Simulation summary

According to PBEsol, Na2Mg2CSe in Pmm2 has an electronic DOS in a window of about ±0.2 eV centered on the Fermi energy of 0.067 states/eV per atom.